First-principles data

rutile (titania), (F_O + F_O) complex, charge +2, atom: F with 3 Ti at 2.11 Å and 3 O at 2.54 to 2.74 Å, part of the defect by r²SCAN → ground-state partial charge on fluorine from Bader analysis -0.78 e
CO(ads) → C(ads) + O(ads) over Si-terminated Mo3Si (110) by harmonic transition-state theory on optB88-vdW//rev-vdW-DF2 (remark: the same calculation in rev-vdW-DF2 missed its lab check on barriers; a much lower path may exist) → log10 k_fwd (s⁻¹) at 200 °C -9.1, log10 k_fwd (s⁻¹) at 300 °C -5.4, log10 k_fwd (s⁻¹) at 400 °C -2.8, log10 of the reverse rate constant in s⁻¹ at 300 °C, per site at unit coverages 1.3, log10 of the reaction probability per incident gas molecule at 300 °C -7.2